PET-MAD-S 1.6 (machine-learned potential) gives Ag3Cu3Sn2 (Pm) (+2% uniaxial strain along [001]) a volume of 16.6 Å³/atom.